First-principles data

- Al<sub>7</sub>Cu<sub>2</sub>YCa<sub>2</sub> (space group R-3m, rhombohedral): r2SCAN meta-GGA mean atomic volume 19 Å³ per atom
- TiPaMnO<sub>6</sub> (space group C2/c, monoclinic): r2SCAN+U opposite-spin valence band edge below the VBM 0.00 eV, opposite-spin conduction band edge above the CBM 1.50 eV